When a V_O-Si_Hf pair in monoclinic hafnium oxide (space group P21/c) (charge -2, on the O site with 3 Hf at 2.04 to 2.14 Å, atom: O with 1 Si at 1.76 Å and 2 Hf at 2.05 to 2.17 Å, 1.8 Å from the defect) is calculated with PBEsol ΔSCF on r2SCAN geometries (remark: such values missed their lab check), the O 1s core-level shift relative to the same site in the perfect crystal is -0.21 eV and the O 1s core-level binding energy shift relative to the average over O sites in the perfect crystal is -0.44 eV.